DFT results

Calculations on a free-standing (-111) film of 6 cation layers cut from monoclinic (P21/c) Hf0.5Zr0.5O2 (Hf and Zr in alternate planes, with 2 H2O taken up on each face, doped with 2 La for Hf and 1 O vacancy per 44 Å² cell, dopants in the middle layers) with LDA on r2SCAN+rVV10 geometries (remark: not checked against measurements) yield a solution energy (hexagonal La2O3 consumed, monoclinic HfO2 formed) of 0.775 eV per La.
With one-shot HSE06 on r2SCAN+rVV10 orbitals and geometries, we obtain for a freestanding (111)-oriented ZrO2 thin film 6 cation layers thick, cut from the ferroelectric orthorhombic Pca2_1 phase (polar axis c, OH⁻ and H⁺ added on the positive and negative faces (1 × each), co-doped 2 La for Zr and 1 O vacancy per 46 Å² cell, dopants in the negative face's top cation layer) (remark: not checked against measurements; includes a lasting rearrangement of the host) a solution energy (hexagonal La2O3 consumed, monoclinic ZrO2 formed) of -0.747 eV per La.